amorphous In-Ga oxide (In:Ga = 3:1), O atom (bonded to 2 In and 1 Ga; 3.70 Å from the defect) at interstitial H (charge -1; as a hydroxyl; nearest metals Ga at 2.4 Å, In at 2.6 Å, In at 2.7 Å, In at 2.8 Å and In at 2.9 Å) by HSE06 on r2SCAN geometries (remark: such values missed their lab check; a learned potential made the glass; metals trap two of the electrons, and in HSE06 such forms are almost never as stable as charge +1; includes a lasting rearrangement of the glass) → ¹⁷O QCC (C_Q) 5.13 MHz
wurtzite GaN in P63mc, B on Ga's site next to interstitial N, charge -1, Cs symmetry, local vibrational mode: the 2nd highest of 10, shared by the defect's N and B by r2SCAN → fractional contribution of the defect's nitrogen atom to the kinetic energy of the mode 0.35, fractional contribution to the kinetic energy of the mode from one nitrogen atom located 1.48 Å from the defect nitrogen 0.30, fractional contribution of the defect's boron atom to the kinetic energy of the mode 0.21, fractional contribution to the kinetic energy of the mode from one nitrogen atom located 1.65 Å from the defect boron 0.09, angle between the c axis and the displacement of the defect N atom 7 degrees
wurtzite aluminum nitride, Mo at the Al position, total spin moment of 1 μB in the +2 charge state and 2 μB in the +1 charge state by HSE06 (remark: such energies were too low in their lab check) → vertical luminescence energy for conduction-band electron capture, initial defect charge +2 3.18 eV, vertical optical transition energy for electron ionization at q = +1 4.73 eV, photon energy of vertical emission on hole capture at charge +1, if radiative 0.87 eV, Franck-Condon photoionization energy for hole release from charge +2 2.41 eV
WF₆ adsorbate on a clean TiC(100) substrate, coverage 0.82 per nm², reacted: split into WF5 (on C and Ti) and F (on Ti), 1 W-F bond opened by rev-vdW-DF2 (remark: the same calculation in r2SCAN+rVV10 missed its lab check; other products may be lower) → reactive adsorption energy relative to the gas-phase molecule (negative = exothermic) -2.08 eV
Be-Zr codoped zincblende AlN with 12.5% and 12.5% of the cations replaced, respectively, no applied stress, one SQS realization with cell contents Al₃₆Be₆Zr₆N₄₈ by HSE06 on r2SCAN+rVV10 geometries (remark: not checked against measurements) → energy difference from the wurtzite phase, E − E_wurtzite 51.5 meV per formula unit
amorphous In-Ga oxide (In:Ga = 1:5), O atom (bonded to 1 In and 2 Ga at 1.81 to 2.38 Å), defect-free, quenched sample 3 by r2SCAN (remark: such values missed their lab check; a learned potential made the glass) → ¹⁷O QCC (C_Q) 5.25 MHz, EFG tensor asymmetry 0.72
ordered In₀.₅Al₀.₅P in P4̄m2, B at the P position by r2SCAN (remark: the spin is unsure) → unpaired electron count at charge -1 1, unpaired electron count at charge -2 0.0, m_loc(B), q = -1, PAW-sphere projection 0.19 μ_B
a-InGaZnO₄ with 6.9 surface OH sites per nm², band of the bend of OH bonded to Ga and Mo (one mode per cell) at the reacting site before the step O-MoO2Cl* + H2O → O-MoO2(OH)* + HCl (earlier: MoO2Cl2 binds at O-H and loses Cl as HCl), 1.2 nm² supercell by r2SCAN+rVV10 (remark: such values missed their lab check in r2SCAN+rVV10; one small patch, and a learned potential made the glass) → harmonic frequency 903 1/cm, harmonic frequency with H replaced by D 693 1/cm
otherwise H-covered diamond(001)-2×1, reaction F* + H* → HF(g) (recombinative desorption) at the two atoms of one dimer (C-F and C-H), 1.01 nm² cell by ωB97M-V//r2SCAN+rVV10 (remark: r2SCAN+rVV10 missed its lab check on barriers) → reaction barrier 3.70 eV, Ea,rev (from adsorbed products) 0.85 eV
clean (100)-oriented MgO surface, Si atom (in a molecule with no bond to the surface; bonded to N and 3 C; one of 2 alike) of intact adsorbed SiMe3(NHSiMe3), adsorbed at an areal density of 0.71/nm² by r2SCAN ΔSCF on r2SCAN+rVV10 geometries (remark: its lab check passed, but had no case like this) → Si 2p3/2 binding energy (referenced to the vacuum level of the adsorbate-free surface, calibrated to one measured line) 105.43 eV
monoclinic hafnium oxide, Ca at the Hf position adjacent to interstitial H, charge 0, spin 1/2, about C1 symmetry, nucleus: Hf with 7 O at 2.07 to 2.16 Å, 2.07 Å from the atom with the most spin by PBEsol on HSE06 geometries (remark: this charge is never the stable one) → ∫(ρ↑ − ρ↓) dV over the atom's Voronoi cell -0.012 electrons
reaction Hf(CH3O)(MeCp)2(CH3)(NH2)* + H* → Hf(CH3O)(MeCp)2(NH2)* + CH4* on Hf/N-terminated HfN(100) by RPBE//rev-vdW-DF2 (remark: this method puts whole depositions too far uphill) → reaction energy E_rxn, non-interacting separate adsorbates -0.62 eV
initially bare Si(111), with adatoms and rest atoms (2×2), after adsorbing 5.9 HBr per nm², 1.53 nm² cell by HSE06//r2SCAN+rVV10 (remark: a rebuilt layer, which a real surface needn't reach; r2SCAN+rVV10 missed its lab check on level shifts) → ΔE_vac vs. the unmodified surface (referenced to the potential deep in the slab) 0.55 eV
α-cristobalite SiO₂(101) with a single-silanol density of 4.9 nm⁻², reaction O-W(NtBu)2(NMe2)* + NH3 → O-W(NtBu)(NH2)(NHtBu)(NMe2)* (addition across a double bond; following O-H* + W(NtBu)2(NMe2)2 → O-W(NtBu)2(NMe2)* + HNMe2; the grafted W is bonded to one O of the surface), 1.63 nm² surface cell by r2SCAN+rVV10 → d_H–N (newly formed bond, final state) 1.02 Å, d_W–N (newly formed bond, final state) 2.21 Å
an O vacancy near the interface of amorphous Al2O3 on bixbyite In2O3(001), 4.0 Å into the amorphous Al2O3 from interface 1, at a site bonded to 3 Al by HSE06 (remark: one site in one model) → M_tot (spin) for charge state +2 0.00 μ_B, d_min(Al–Al) across the vacancy, q = +2 3.06 Å
SiH3 adsorbed on Mo(321) precovered with 10.8 F per nm², 1.11 nm² cell by rev-vdW-DF2 (remark: the layer rearranges into a higher form than its reference, and a lower one may exist) → total net Bader charge summed over the adsorbate atoms -0.20 e, ΔWF on adsorption 0.24 eV, highest adsorbate normal-mode frequency (harmonic approximation) 2129 1/cm
the reaction SiCl3OC(CH3)(CHC(CH3)(O))* → acac* + SiCl3* on Ni/Si-terminated NiSi(010) (axes b < a < c), acac: acetylacetonate by harmonic transition-state theory on rev-vdW-DF2 (remark: this method missed its lab check on barriers; a lower, chelated state may have been missed; the path may rise further; only an estimate, as no saddle converged) → log₁₀ of the forward rate constant kf (s⁻¹) at 200 °C 8.3, log₁₀ of the forward rate constant kf (s⁻¹) at 300 °C 9.1, log₁₀ of the forward rate constant kf (s⁻¹) at 400 °C 9.6
cassiterite (tin dioxide), Pt at the Sn position, lowest formation energy configuration for each q by DD-r2SCAN (remark: not checked against measurements) → trap level Et − Ev (0/+) 1.27 eV, pressure coefficient of the (+1/0) charge transition level with respect to the valence band edge 7 meV/GPa, ∂(E_CBM − ε(+1/0))/∂P 47 meV/GPa
free-standing (101) slab of tetragonal (P42/nmc) HfO₂ with 6 cation layers, indexed on a 3.6 × 3.6 × 5.2 Å cell, with 2 H2O taken up on each face, doped with 2 Y for Hf and 1 O vacancy per 45 Å² cell, dopants in the second cation layer at the face with the lower vacuum level before doping by one-shot HSE06 on r2SCAN+rVV10 orbitals and geometries (remark: the same calculation in r2SCAN+rVV10 missed its lab check; the doped film is only metastable with the dopants in the middle) → E_seg (vs. film center, negative = favorable) 0.010 eV per Y
Rh atom dissolved interstitially in amorphous GeS₂, charge state q = 0, lowest-energy site per supercell, averaged over supercells by r2SCAN (remark: not checked against measurements; a learned potential made the glass; the guest binds to a flaw of the glass in some cells; the glass settled further in some cells) → solution energy relative to bulk Rh -0.22 eV, solution energy relative to an isolated Rh atom -5.63 eV
4H-silicon carbide, O at the C position adjacent to Sc at the Si position, 4H polytype, charge -1, on the C site with 4 Si at 1.88 to 1.90 Å and the Si site with 4 C at 1.88 to 1.89 Å, atom: O with 2 Si at 1.67 to 1.68 Å and 1 Sc at 2.11 Å, part of the defect by r2SCAN ΔSCF (remark: such values missed their lab check) → O 1s core-level binding energy shift relative to substitutional O on the C site in charge state +2 -2.85 eV, initial-state contribution to the O 1s core-level shift relative to substitutional O on the C site in charge state +2 -3.61 eV, core-hole screening contribution to the O 1s binding-energy shift with respect to substitutional O_C with charge +2 0.76 eV
amorphous In-Ga mixed oxide with a molar In-to-Ga ratio of 2:1, In atom (bonded to 5 O and 1 H; to 6 O without the defect; 2.33 Å from the defect) at an O vacancy holding one H (charge +1; as H on metal; the missing O was bonded to 4 In; nearest metals In at 2.2 Å, In at 2.2 Å, In at 2.4 Å, In at 2.6 Å and In at 3.6 Å) by r2SCAN (remark: such values missed their lab check, which had only other elements; a learned potential made the glass) → quadrupole coupling constant C_Q of ¹¹⁵In -414 MHz, EFG tensor asymmetry 0.76
amorphous In-Zn mixed oxide with a molar In-to-Zn ratio of 2:1, O atom (bonded to 3 In; 2.44 Å from the defect) at an O vacancy holding one H (charge -1; as H on metal; the missing O was bonded to 2 In and 2 Zn; nearest metals Zn at 1.8 Å, In at 1.8 Å, Zn at 2.3 Å, In at 2.3 Å and Zn at 3.3 Å) by r2SCAN (remark: such values missed their lab check; a learned potential made the glass; the structure isn't a minimum in HSE06; it may ionize in a larger cell; metals trap two of the electrons, and in HSE06 such forms are almost never as stable as charge +1) → ¹⁷O QCC (C_Q) 4.04 MHz, EFG tensor asymmetry 0.44
Ru(0001) with 0.25 ML of O in hcp hollows, (2×2), band of the bend of CH bonded to two C and Ru (mixed with the C-C stretch of CH bonded to two C and Ru; the 4th highest in wavenumber of 7 such; 6 modes per cell) at the reacting site after the step RuCp2 → Ru(C5H5)* + C5H5*, 1.0 nm² supercell by PBEsol (remark: such values missed their lab check in r2SCAN+rVV10; the product may have lower forms) → intensity-weighted harmonic frequency ΣI_iω_i/ΣI_i 1005 1/cm